compound & symmetry & experiment & theory & result \\
\hline
MgAl3NOF12 & Cm & - & DFT-HSE06 & calculated least direct gap 4.46 eV \\
Ca2SnO4 & Pbam & band gap 5.05 eV & DFT-HSE06 & calculated least direct gap 4.62 eV \\
ordered MgIn0.25Ga0.75SbSe & P3m1 & - & DFT-HSE06 & calculated least direct gap 0.50 eV \\
Mg2CdO3 & P-3m1 & - & DFT-HSE06 & calculated least direct gap 3.81 eV \\
Hg4MoO5 & P2/c & - & DFT-HSE06 & calculated least direct gap 2.25 eV; calculated band gap with spin-orbit coupling 1.90 eV \\
BaLa4Si3O13 & P21/m & - & DFT-r2SCAN & calculated least direct gap 4.94 eV \\
InGa2N3 & Cmc21 & - & DFT-HSE06 & calculated least direct gap 2.19 eV; density 6.52 g/cm³; energy above competing phases 38 meV/atom \\
LiAgIn2Te4 & I-42m & - & DFT-HSE06 & calculated least direct gap 1.22 eV \\
trirutile ZnTa2O6 & - & ZnTa2O6 (Pbcn): band gap 4.36 eV & r²SCANh & calculated least direct gap 4.31 eV; calculated band gap with spin-orbit coupling 4.31 eV; density 8.47 g/cm³; energy above competing phases 7 meV/atom \\
Ca6CSb2O & Fm-3m & - & DFT-r2SCAN & calculated least direct gap 0.80 eV \\
MnSi3P5 & P1 & - & DFT-HSE06 & calculated least direct gap 1.85 eV \\
Sr2LaNbN4 & P-421c & - & DFT-HSE06 & calculated least direct gap 2.75 eV; calculated band gap with spin-orbit coupling 2.75 eV \\
BiSbOSe2 & C2/m & - & HSE06+D3 & calculated least direct gap 1.31 eV; calculated band gap with spin-orbit coupling 0.94 eV; density 7.31 g/cm³; energy above competing phases 14 meV/atom \\
(SF3)(BF4) & P213 & - & DFT-HSE06 & calculated least direct gap 8.08 eV \\
SrLaAuTe3 & Pnma & - & DFT-HSE06 & calculated least direct gap 1.44 eV \\
ordered HgSn0.5Si0.5P2 & I-4 & - & DFT-r2SCAN & calculated least direct gap 0.78 eV \\
Ca2Pb3O8 & C2/m & - & DFT-HSE06 & calculated least direct gap 2.42 eV \\
GeRe2O6 & P42/mnm & - & DFT-HSE06 & calculated least direct gap 2.39 eV \\
Cu3VSeS3 & Cmc21 & - & DFT-HSE06 & calculated least direct gap 2.06 eV; calculated band gap with spin-orbit coupling 1.89 eV \\
Zn2SiO4 & I-42d & Zn2SiO4 (willemite, R-3): band gap 5.4 eV & DFT-r2SCAN & calculated least direct gap 3.49 eV \\
ordered K0.5Na0.5SnSb & P3m1 & - & DFT-HSE06 & calculated least direct gap 0.72 eV \\
KLiSn2Te3 & P4/nmm & - & r²SCANh & calculated least direct gap 0.88 eV; density 4.81 g/cm³; energy above competing phases 56 meV/atom \\
Li2CaSn2Te4 & R-3m & - & DFT-HSE06 & calculated least direct gap 1.57 eV \\
Cu2ZnSiSe4 & I-4 & Cu2ZnSiSe4 (wurtz-stannite, Pmn21): smallest direct gap 2.35 eV (300 K), band gap 2.2 eV (300 K, indirect) & DFT-HSE06 & calculated least direct gap 1.94 eV; calculated band gap with spin-orbit coupling 1.87 eV \\
Ba2SiO4 & I-43d & Ba2SiO4 (Pnma): density 5.4 g/cm³ & r²SCAN0 & calculated least direct gap 5.13 eV; calculated band gap with spin-orbit coupling 5.13 eV; density 5.17 g/cm³; energy above competing phases 415 meV/atom \\
Be3ScO3F3 & R3 & - & DFT-r2SCAN & calculated least direct gap 5.71 eV \\
InGaSe3 & Cm & - & DFT-HSE06 & calculated least direct gap 1.38 eV \\
Cu3Au3Nb2Se8 & P-43m & - & DFT-HSE06 & calculated least direct gap 1.96 eV \\
(NO)F·3HF & Cc & - & DFT-HSE06 & calculated least direct gap 5.70 eV \\
LiLa3Y3Al3Se14 & P1 & - & r²SCAN+rVV10 & calculated least direct gap 2.59 eV \\
ZnBeTe2 & I-42d & - & DFT-HSE06 & calculated least direct gap 2.83 eV \\
ThVN3 & C2/c & - & DFT-HSE06 & calculated least direct gap 2.89 eV \\